Simulation summary

Q: What does r2SCAN give for the (10-1) surface of Er3PdSn3 (C2/m)?
A: The workfunction is 3.5 eV.

Q: What does r2SCAN give for the (0 0 1) facet of beta-K2SO4-type Tl2SeO4?
A: The γ_surf is 0.1 J m⁻².